Calculated properties

We ran DFT (r2SCAN) on orthorhombic SrZn2O3 (Imm2, No. 44) and found that its maximum thickness-mode coupling k_t² for longitudinal bulk acoustic waves is 28.6 %, its d_33,max is 38.3 pC/N, its e_33,max is 2.03 C m⁻², its maximum effective transverse piezoelectric coefficient e31,f is 2.64 C m⁻², its largest g_33 over all crystal orientations is 210.6 mV m/N and its (e31,f²/ε)_max is 52.0 GPa.
When BaCdGeS4 (Fdd2) is calculated with r²SCAN+rVV10, the maximum thickness-mode coupling k_t² for longitudinal bulk acoustic waves is 1.0 %, the d_33,max is 5.3 pC/N, the e_33,max is 0.21 C m⁻², the maximum effective transverse piezoelectric coefficient e31,f is 0.16 C m⁻², the largest g_33 over all crystal orientations is 72.6 mV m/N and the (e31,f²/ε)_max is 0.4 GPa.
When monoclinic barium dititanate (C2, No. 5) is calculated with DFT (r2SCAN), the maximum thickness-mode coupling k_t² for longitudinal bulk acoustic waves is 4.6 %, the d_33,max is 9.9 pC/N, the e_33,max is 1.65 C m⁻², the maximum effective transverse piezoelectric coefficient e31,f is 0.66 C m⁻², the largest g_33 over all crystal orientations is 37.7 mV m/N and the (e31,f²/ε)_max is 1.7 GPa.
When monoclinic MgAl4HfN6 (Cm, No. 8) is calculated with DFT (r2SCAN), the maximum thickness-mode coupling k_t² for longitudinal bulk acoustic waves is 16.3 %, the d_33,max is 13.1 pC/N, the e_33,max is 2.20 C m⁻², the maximum effective transverse piezoelectric coefficient e31,f is 1.72 C m⁻², the largest g_33 over all crystal orientations is 98.2 mV m/N and the (e31,f²/ε)_max is 25.2 GPa.
When orthorhombic CaGeN2 (Pca21, No. 29) is calculated with DFT (r2SCAN), the maximum thickness-mode coupling k_t² for longitudinal bulk acoustic waves is 0.2 %, the d_33,max is 1.5 pC/N, the e_33,max is 0.27 C m⁻², the maximum effective transverse piezoelectric coefficient e31,f is 0.47 C m⁻², the largest g_33 over all crystal orientations is 13.6 mV m/N and the (e31,f²/ε)_max is 1.8 GPa.
We ran DFT (r2SCAN) on monoclinic KBaTiNbO6 (Pm, No. 6) and found that its maximum thickness-mode coupling k_t² for longitudinal bulk acoustic waves is 51.7 %, its e_33,max is 7.72 C m⁻², its maximum effective transverse piezoelectric coefficient e31,f is 16.98 C m⁻², its largest g_33 over all crystal orientations is 128.3 mV m/N, its (e31,f²/ε)_max is 137.3 GPa and its hydrostatic piezoelectric coefficient d_h is 28.0 pC/N.
We ran r²SCAN+U on tetragonal beryllium chromate (I-4, No. 82) and found that its maximum thickness-mode coupling k_t² for longitudinal bulk acoustic waves is 2.8 %, its e_33,max is 0.23 C m⁻², its maximum effective transverse piezoelectric coefficient e31,f is 0.28 C m⁻², its (e31,f²/ε)_max is 1.5 GPa, its hydrostatic piezoelectric coefficient d_h is 0.0 pC/N and its thin-film sensor figure of merit (FOM) under substrate clamping is 5.5 GV/m.
We ran DFT (r2SCAN) on orthorhombic CaMg2WN4 (Pmn21, No. 31) and found that its maximum thickness-mode coupling k_t² for longitudinal bulk acoustic waves is 9.2 %, its d_33,max is 14.9 pC/N, its e_33,max is 1.18 C m⁻², its maximum effective transverse piezoelectric coefficient e31,f is 1.35 C m⁻², its largest g_33 over all crystal orientations is 127.1 mV m/N and its (e31,f²/ε)_max is 17.6 GPa.
When NaSnBr3 (R3c) is calculated with r²SCAN+rVV10, the maximum thickness-mode coupling k_t² for longitudinal bulk acoustic waves is 42.8 %, the e_33,max is 1.55 C m⁻², the maximum effective transverse piezoelectric coefficient e31,f is 1.17 C m⁻², the largest g_33 over all crystal orientations is 426.6 mV m/N, the (e31,f²/ε)_max is 4.3 GPa and the hydrostatic piezoelectric coefficient d_h is 90.7 pC/N.
When rhombohedral K2Ba2FeNb3O12 (R3m, No. 160) is calculated with a symmetry test for piezoelectricity, the maximum thickness-mode coupling k_t² for longitudinal bulk acoustic waves is 0.0 %, the largest squared coupling factor of the thickness-shear mode is 0.0 %, the maximum effective transverse piezoelectric coefficient e31,f is 0.00 C m⁻² and the (e31,f²/ε)_max is 0.0 GPa.
We ran r²SCAN+rVV10 on hexagonal MgTeS3 (P63, No. 173) and found that its maximum thickness-mode coupling k_t² for longitudinal bulk acoustic waves is 17.1 %, its d_33,max is 16.6 pC/N, its e_33,max is 0.91 C m⁻², its maximum effective transverse piezoelectric coefficient e31,f is 0.12 C m⁻², its largest g_33 over all crystal orientations is 178.3 mV m/N and its (e31,f²/ε)_max is 0.2 GPa.
When orthorhombic strontium pyroniobate (Ima2, No. 46) is calculated with DFT (r2SCAN), the maximum thickness-mode coupling k_t² for longitudinal bulk acoustic waves is 8.5 %, the d_33,max is 25.1 pC/N, the e_33,max is 4.03 C m⁻², the maximum effective transverse piezoelectric coefficient e31,f is 5.03 C m⁻², the largest g_33 over all crystal orientations is 27.7 mV m/N and the (e31,f²/ε)_max is 31.5 GPa.